{"compound": "HfGeO4", "space_group": "#65", "system": "under uniaxial strain of +1.5% in the [010] direction", "method": "PBE", "theoretical band gap [eV]": 1.5}
{"compound": "HfSn2SiO8", "space_group": "#35", "system": "lattice fixed to that of Sn2GeSiO8", "method": "PBE", "theoretical minimum direct band gap [eV]": 2.124}